Computed values

vacuum-separated Hf$_{0.5}$Zr$_{0.5}$O$_2$ (001) slab containing 6 cation layers and constructed from the monoclinic structure (space group P21/c), cations ordered in alternating Hf and Zr planes, 1 H$_2$O per surface, in-plane cell area 27 Å² by one-shot HSE06 on r2SCAN+rVV10 orbitals and geometries (remark: not checked against measurements; sensitive to the arrangement of H) → change in ionization potential relative to the bare film (from the bulk VBM, averaged over both surfaces) -0.60 eV